DFT results

With HSE, we obtain for HfMnAu₆ in C2/m (uniaxial [010] strain of +3.6%) a calculated Eg of 0.0 eV.
With GGA-PBEsol, we obtain for Nb₃WS₆ in R3 a calculated Eg of 0.0 eV.
Calculations on BaAuAlF₆ in P312 (at 1.5 gigapascals) with mTASK yield a calculated Eg of 3.0 eV.
With B1WC, we obtain for Ba2VInAl2S8 in P-42m a calculated Eg of 2.3 eV.